Calculated properties

Crystal & Space group & Method & Calculated electronic band gap [eV] \\
\hline
MgYAu4Zn2 & R-3m, no. 166 & r2SCAN & 0.00 \\